formula	symmetry	method	remark	highest Γ-point phonon frequency [1/cm]
SrRhGe3	I4mm	r2SCAN meta-GGA	without LO-TO splitting	235